compound; symmetry; case; functional; remark; result
gaseous (2,4-dimethylpentadienyl)(ethylcyclopentadienyl)ruthenium (Ru(EtCp)(dmpd)); -; "C atom (bonded to H, 2 C and Ru; C-C 1.43 Å, C-Ru 2.19 Å; one of 2 alike), isolated molecule"; r2SCAN on r2SCAN+rVV10 geometries; -; "Bader charge of C (ground state) -0.06 e; Bader charge of C (with the core hole, counting its charge) -1.22 e; range of the initial-state C 1s shifts over the like atoms (highest less lowest) 0.09 eV"
the gas-phase ion-pair formation e⁻ + InH(OMe) → InH⁺ + OCH3⁻ + e⁻; -; -; PBE0-D3(BJ)//ωB97X-D3(BJ); not checked against measurements; thermochemical threshold energy at 0 K 8.28 eV
Ga at the fcc Ag Σ5 (310)[001] symmetric tilt GB; -; one solute atom per 1.07 nm²; RPBE; only its sign in r2SCAN was checked against measurements; Rice-Wang change in the work of separation per solute atom (negative if embrittling) (solute left where the cleavage finds it) 0.12 eV
gas-phase dissociation MnMe(CO)⁻ → Mn(CO)⁻ + CH3; -; -; ωB97M-V//ωB97X-D3(BJ); "not checked against measurements; spin-contaminated"; dissociation energy at 0 K 2.54 eV
c-BP; -; N_P; DD-RSH-CAM; -; only stable charge 0.00 e
amorphous SiO2 with 4.1 OH per nm²; -; "surface O atom (bonded to H and Si, and to Mo of the adsorbate; donating an H bond to O; level with the adsorbate-free surface's top heavy atom) beside intact adsorbed MoOCl4, coverage 0.69 per nm²"; HSE06 ΔSCF on r2SCAN+rVV10 geometries; "its lab check passed, but had no case like this; one small patch, and a learned potential made the glass; the surface is metastable, as it has a lower form"; "core-level O 1s binding energy (from the vacuum level of the adsorbate-free surface, calibrated to one measured line) 538.36 eV; core-level O 1s binding-energy shift (relative to the substrate's own line) 0.19 eV"
R3m-phase InGaZnO4 doped on the O site at F/(F + O) = 2.78 at.% (1.4×10²¹ F atoms/cm³); -; crystal with Ga and Zn in separate layers, periodic array of neutral dopants, site beside 1 Ga and 3 Zn, at the undoped r2SCAN lattice, site symmetry m, no spin-orbit coupling; r2SCAN; "not checked against measurements; another form is close in energy, and other methods may prefer it"; number of free electrons per dopant 1
gaseous Si(OEt)2; -; name: diethoxosilicon; ωB97X-D3(BJ); -; zero-point energy 3.896 eV
aqueous conversion of [Cu(C2O4)2]³⁻ (distorted T-shaped, singlet, ligand bound by 3 carboxyl O) to [Cu(C2O4)2]³⁻ (tetrahedral, singlet, ligand bound by 4 carboxyl O); -; ligand, in any protonation state: oxalate; r2SCAN-D4/SMD//B3LYP-D4 with no outer waters; not checked against measurements; standard Gibbs energy change at 25 °C 1.5 kJ/mol
non-crystalline InGaZnO4; -; O atom (neighbours Ga at 1.96 Å (which has 5 O), Zn at 1.96 Å (4 O), Ga at 2.02 Å (5 O), Zn at 2.09 Å (5 O)), defect-free, quenched sample 6, 1 eV broadening, energy scale calibrated to ZnO's measured peak; r2SCAN with a full core hole; "not checked against measurements; a learned potential made the glass"; "peak cross-section of the O K-edge absorption (1st of 2 peaks) 1.21 Mb; peak cross-section of the O K-edge absorption (2nd of 2 peaks) 0.76 Mb"
Si dangling bond (backed by three O) with added OH near the interface of SiO2 on Si(001); -; 3.1 Å into the amorphous SiO2 from interface 1; r2SCAN; "one site in one model; the site was built around H, so may be tight; a lower structure may be missing; not checked against measurements"; "passivation reaction energy (negative if exothermic) exchanging atoms with O2 molecules and H2 molecules (Fermi level at mid-gap of Si) -5.72 eV; passivation reaction energy (negative if exothermic) from H2O, releasing 1/2 H2 (Fermi level at mid-gap of Si) -3.24 eV"
surface reaction CH2C(ads) + O(ads) → CHC(ads) + OH(ads) on Cu(111); -; -; rev-vdW-DF2; this method missed its lab check; activation barrier from the separately adsorbed reactants 0.75 eV
a shorted capacitor of wurtzite Ga0.67Sc0.33N (0001) between N-ended MoN(0001) electrodes; -; 8 cation planes thick, ordered alloy with zigzag chains of the rarer cation, NiAs-type MoN strained to fit the film, abrupt single-domain model, planes counted from the interface that the polarization points away from; r2SCAN+rVV10; "not checked against measurements; an electrode reconstructed"; "out-of-plane polar cation-anion offset in cation plane 7 0.57 Å; out-of-plane polar cation-anion offset in cation plane 8 0.63 Å"
beta-SiC; -; Be_C, charge +4, Be relaxed off the site, like an interstitial beside a vacancy; r2SCAN; -; "distance from Be to C (the 3 nearest C among the neighbors of Be and of its starting site) 1.83 Å; stretching force constant between Be and C (the 3 nearest C among the neighbors of Be and of its starting site) 4.5 eV/Å²; distance from Be to Si (the 3 nearest Si among the neighbors of Be and of its starting site) 2.32 Å; stretching force constant between Be and Si (the 3 nearest Si among the neighbors of Be and of its starting site) 4.8 eV/Å²; distance from Be to Si (the 4th to 6th nearest Si among the neighbors of Be and of its starting site) 2.33 Å; stretching force constant between Be and Si (the 4th to 6th nearest Si among the neighbors of Be and of its starting site) 3.4 eV/Å²"
F on O's site in amorphous In-Zn oxide (In:Zn = 1:1); -; at an O site originally bonded to Zn at 1.92 Å, Zn at 1.96 Å, Zn at 2.04 Å, In at 2.21 Å; DD-PBE0; "a learned potential made the glass; not checked against measurements; one site in one model; includes a lasting rearrangement of the glass"; "reaction energy of filling the O vacancy (negative if favourable) (from ½F2, charge 0 when empty and +1 when filled, Fermi level at the conduction band minimum) -4.62 eV; reaction energy of filling the O vacancy (negative if favourable) (from ½F2, charge +2 when empty and +1 when filled, Fermi level at the conduction band minimum) -4.36 eV"
one Ir atom on free-standing monolayer 1H-WS2 with a vacancy of one W and all its six S neighbours; -; where it lands; r2SCAN+rVV10; this method missed its lab check; distance from the sheet's mid-plane 0.01 Å
hydroxylated monoclinic-phase ZrO2 (-111), bridging OH site density 4.5 per nm²; -; reaction O-H* + BCl3 → O-BCl2* + HCl (first ligand exchange), 1.33 nm² cell; HSE06-D3(BJ)//r2SCAN+rVV10; not checked against measurements; "adsorption energy before reaction (negative if bound) -2.54 eV; reaction energy (from the separated reactants to the separated products, at the best site found) -2.69 eV"
SiOCN (amorphous, 11 at% H, model formula Si40O40N18C10H14); -; one Cl2 molecule; transition-state theory on r2SCAN+rVV10; "not checked against measurements; the glass is a bond-switching model; for the intact gas, which may also react with the glass; may be too low, as a cell with no path isn't counted; uncertain by an order of magnitude or more; a real film may be far more permeable"; "log10 of the permeability in mol/(m s Pa) (dilute gas, 200 °C, median over 2 cells) -21.0; log10 of the permeability in mol/(m s Pa) (dilute gas, 400 °C, median over 2 cells) -19.5"
HfF on Si-terminated HfSi(210) (b < c < a setting); -; -; RPBE//rev-vdW-DF2; the same calculation in rev-vdW-DF2 missed its lab check; formation energy (against Hf(s), HF(g) and H2(g)) -1.15 eV
Au6 adsorbed on clean wurtzite ZnO(10-10); -; unreacted with the surface; r2SCAN+rVV10; "this method missed its lab check; a larger cell may hold a lower, longer shape"; energy of the heaped or upright form less the flat-lying form -0.10 eV
gas-phase reaction Ti(NHtBu)4 → Ti(NH2)(NHtBu)3 + Me2C=CH2; -; -; ωB97M(2)//PBE0-D3(BJ); not checked against measurements; reaction enthalpy at 298 K 71.2 kJ/mol
the gas-phase dissociative ionization e⁻ + AlF3(NHMe2) → AlF2(NHMe2) + F⁺ + 2 e⁻; -; -; CCSD(T)//ωB97X-D3(BJ); not checked against measurements; thermochemical threshold energy at 0 K 24.56 eV
a free-standing (110) film of 10 cation layers cut from rock salt (Fm-3m) MgO; -; 2×2 cell, with 2 × (O replaced by NH) on each face per 50 Å² cell; r2SCAN+rVV10; "not checked against measurements; sensitive to the arrangement of H"; "mean bond length of NH bound to 4 cations (at the face with the higher vacuum level) 2.16 Å; mean Bader charge of NH bound to 4 cations (at the face with the higher vacuum level) -1.59 e; mean bond length of O bound to 4 cations (at the face with the higher vacuum level) 2.02 Å; mean Bader charge of O bound to 4 cations (at the face with the higher vacuum level) -1.64 e"
hexagonal AlTi2C; P63/mmc, No. 194; Al vacancy (V_Al) diffusion, self-diffusion; optB86b-vdW on r2SCAN geometries; "not checked against measurements; activation energies built on it missed their lab check"; migration barrier (within the (001) plane) 0.80 eV